Computed values

Ti2Co7 [Fmmm], (001) surface, 5.8 Å film / PBEsol (remark: doubtful) / electron work function 4.91 eV
VMoTaO6 [P-421m], (100) surface, 4.8 Å film / PBEsol (remark: doubtful) / γ_surf 1.46 J/m2